DFT results

Ba3P4O13 (barium tetraphosphate) (No. 2), electrons as charge carriers by HSE06 + spin-orbit coupling => absolute Seebeck coefficient S(T = 300 K) at doping level N = 1e+18 cm⁻³ -404 μV K⁻¹, absolute Seebeck coefficient S(T = 300 K) at doping level N = 1e+19 cm⁻³ -213 μV K⁻¹, absolute Seebeck coefficient S(T = 300 K) at doping level N = 1e+20 cm⁻³ -68 μV K⁻¹
SrCaF4 (No. 141) by r2SCAN => vibrational frequency with the highest IR intensity 240 cm^-1, maximum IR mode intensity 625 km/mol, total integrated IR intensity 1461 km/mol, highest LO frequency of the IR-active modes 431 cm^-1
BaReH9 (barium nonahydridorhenate) (No. 63) by r2SCAN => vibrational frequency with the highest IR intensity 1881 cm^-1, maximum IR mode intensity 1266 km/mol, total integrated IR intensity 4831 km/mol, highest LO frequency of the IR-active modes 2137 cm^-1
zircon-type lutetium arsenate by r2SCAN => phonon free energy F_ph(50 K) 73 meV atom⁻¹, phonon free energy F_ph(100 K) 71 meV atom⁻¹, phonon free energy F_ph(200 K) 62 meV atom⁻¹, phonon free energy F_ph(298 K) 45 meV atom⁻¹, phonon free energy F_ph(600 K) -41 meV atom⁻¹, phonon free energy F_ph(1000 K) -210 meV atom⁻¹
CsEr2Ag3Te5 (No. 63), calculated at 300 K by r2SCAN+rVV10 => phonon frequency below which 50% of the heat is carried for a grain size of 100 nm 24 cm^-1, phonon frequency below which 90% of the heat is carried for a grain size of 100 nm 64 cm^-1
NaAsS2 (No. 14) by r2SCAN => static dielectric constant κ 8.4
La3BiO7 (No. 63) by r2SCAN => average on-site IFC (La) 180 N/m, average on-site IFC (Bi) 451 N/m, average on-site IFC (O) 139 N/m
HoOCl (holmium oxychloride) (No. 129), calculated at 600 K by r2SCAN => a-axis lattice thermal conductivity of a single 100 nm grain 3.2 W m⁻¹ K⁻¹, b-axis κ_ph within one 100 nm crystallite 3.2 W m⁻¹ K⁻¹, lattice thermal conductivity along the c axis within a single 100 nm grain 0.68 W m⁻¹ K⁻¹
LaGeSbO6 (No. 149) by r2SCAN => minimum Ge–O interatomic distance 1.91 Å, minimum Sb–O interatomic distance 1.98 Å, minimum La–O interatomic distance 2.46 Å
CaZnSiO4·H2O (No. 9) by r2SCAN => square root of the a-axis mean-square displacement of O at 298 K 0.092 Å, u_rms(O) along b at 298 K 0.094 Å, rms vibrational amplitude of oxygen in the c direction at 298 K 0.095 Å
NbO2 (I41/a) by r2SCAN => largest phonon frequency in the Brillouin zone 768 cm^-1, average phonon frequency 366 cm^-1, Debye temperature from the mean phonon frequency 702 K, largest gap in the phonon spectrum 76 cm^-1, vibrational energy at 0 K 68.1 meV atom⁻¹, c_v at 298 K 0.456 J/g·K; vs measured: NbO2 (low-temperature phase (distorted rutile), I41/a): Debye temperature 596 K (from elastic constants)
Sr2Cu(AsO4)2 (No. 12) by r2SCAN => phonon free energy F_ph(50 K) 67 meV atom⁻¹, phonon free energy F_ph(100 K) 64 meV atom⁻¹, phonon free energy F_ph(200 K) 52 meV atom⁻¹, phonon free energy F_ph(298 K) 32 meV atom⁻¹, phonon free energy F_ph(600 K) -64 meV atom⁻¹, phonon free energy F_ph(1000 K) -246 meV atom⁻¹
NH4Ga(NH3)F4 (C2/m), electrons by HSE06 + spin-orbit coupling => absolute Seebeck coefficient S(T = 900 K) at doping level N = 1e+18 cm⁻³ -550 μV K⁻¹, absolute Seebeck coefficient S(T = 900 K) at doping level N = 1e+19 cm⁻³ -353 μV K⁻¹, absolute Seebeck coefficient S(T = 900 K) at doping level N = 1e+20 cm⁻³ -168 μV K⁻¹
Mg3MoO6 (No. 146), calculated at 600 K by r2SCAN => phonon frequency below which 50% of the heat is carried for a grain size of 100 nm 93 cm^-1, phonon frequency below which 90% of the heat is carried for a grain size of 100 nm 282 cm^-1
AgAsO3 (No. 12) by HSE06 => electronic contribution to the dielectric constant 3.93, real part of the refractive index 1.98, birefringence Δn 0.077, normal-incidence reflectance below the band gap 0.109, electronic polarizability volume 7.19 Å³ per formula unit
C4H12F2Ga2N2O8P2 (No. 2), electrons as charge carriers by r2SCAN + spin-orbit coupling => absolute Seebeck coefficient S(T = 900 K) at doping level N = 1e+18 cm⁻³ -598 μV K⁻¹, absolute Seebeck coefficient S(T = 900 K) at doping level N = 1e+19 cm⁻³ -400 μV K⁻¹, absolute Seebeck coefficient S(T = 900 K) at doping level N = 1e+20 cm⁻³ -210 μV K⁻¹, absolute Seebeck coefficient S(T = 900 K) at doping level N = 1e+21 cm⁻³ -60 μV K⁻¹
NH4NaPO3F·H2O (No. 7) by r2SCAN+rVV10 => largest phonon frequency in the Brillouin zone 3614 cm^-1, highest zone-centre LO frequency 3614 cm^-1, average phonon frequency 997 cm^-1, Debye temperature from the mean phonon frequency 1913 K, largest gap in the phonon spectrum 1295 cm^-1, vibrational energy at 0 K 185.5 meV atom⁻¹
zircon-type ZrSiO4 by r2SCAN => temperature derivative of the conduction band minimum energy at 300 K without thermal expansion -0.25 meV/K, ZPR_c at fixed lattice constants -335 meV, CBM renormalization at 300 K without thermal expansion -367 meV
K2AgSb (No. 63) by r2SCAN and r2SCAN+rVV10 => static dielectric constant κ 10.4
SrMn(SeO4)2 (No. 148) by r2SCAN+U => c_v at 298 K 0.522 J/g·K
AgScCr2O8 (No. 119), electrons as charge carriers by HSE06 + spin-orbit coupling => absolute Seebeck coefficient S(T = 900 K) at doping level N = 1e+18 cm⁻³ -689 μV K⁻¹, absolute Seebeck coefficient S(T = 900 K) at doping level N = 1e+19 cm⁻³ -491 μV K⁻¹, absolute Seebeck coefficient S(T = 900 K) at doping level N = 1e+20 cm⁻³ -297 μV K⁻¹, absolute Seebeck coefficient S(T = 900 K) at doping level N = 1e+21 cm⁻³ -138 μV K⁻¹
K2CuNbSe4 (No. 70) by r2SCAN + spin-orbit coupling => intrinsic electrical conductivity divided by the relaxation time at 900 K 0.00013 ×10¹⁸ per Ω m s
Ba2SrGa2As4 (C2/m) by HSE06 + spin-orbit coupling => carrier concentration n = p in the undoped material at 300 K 4e+15 cm^-3, carrier concentration n = p in the undoped material at 600 K 9.2e+17 cm^-3, carrier concentration n = p in the undoped material at 900 K 7.6e+18 cm^-3
Sr2BN2F (No. 62), calculated at 300 K by r2SCAN => median phonon mean free path for heat conduction 17 nm, median group velocity v_g of the heat carriers 2.4 km s⁻¹, median relaxation time τ of the heat carriers 7.0 ps